{"formula": "gas-phase protolysis WH2Cp2 + HCOOH → WH2(HCOO)Cp + CpH", "xc": "ωB97X-D3(BJ)", "W-C distance (reacting bond in the first reactant) [Å]": 2.22, "W-C Mayer bond order (reacting bond in the first reactant)": 2.46, "Hirshfeld charge on the W in the first reactant [e]": 0.17, "H-O distance (reacting bond in the second reactant) [Å]": 0.97, "H-O Mayer bond order (reacting bond in the second reactant)": 0.95}
{"formula": "transition state of the gas-phase silylation WH2Cp2 + SiH4 → WH2(SiH3)Cp + CpH", "case": "along the triplet reaction coordinate", "xc": "ωB97X-D3(BJ)", "W-C distance (breaking bond) [Å]": 2.26, "W-C Mayer bond order (breaking bond)": 1.18, "H-Si distance (breaking bond) [Å]": 1.94, "H-Si Mayer bond order (breaking bond)": 0.22, "W-Si distance (forming bond) [Å]": 2.51, "W-Si Mayer bond order (forming bond)": 0.84}
{"formula": "gaseous W(vinyl)F5", "case": "name: pentafluoro(vinyl)tungsten", "xc": "ωB97X-D3(BJ)", "W-C distance (center to ligand) [Å]": 2.094, "shortest W-F distance (center to ligand) [Å]": 1.847, "longest W-F distance (center to ligand) [Å]": 1.871, "smallest C-W-F angle [degrees]": 82, "largest C-W-F angle [degrees]": 159, "smallest F-W-F angle [degrees]": 83}